When MnHg3 (space group P4/mmm) is calculated with PBE, the electronic DOS in a window of about ±0.4 eV centered on the Fermi energy is 0.461 states/eV per atom and the maximum spin magnetic moment on a single atom is 4.503 μ_B.
We ran PBE on In2GaP3 (space group P3m1) (+2% biaxial strain in the (0001) plane) and found that its E_strain is 7.589 meV/atom and its mean in-plane normal stress in the tension-positive convention is 2.530 GPa.
We ran PBEsol on Sn₂InAg₉ (space group P6̄m2) (+2.4% (112̄0) biaxial strain, out-of-plane dimension fixed) and found that its electronic DOS in a window of about ±0.4 eV centered on the Fermi energy is 0.324 states/eV per atom.
When NaBaZrBiO6 (space group F-43m) is calculated with PBE, the calculated VBM–CBM gap is 1.13 eV.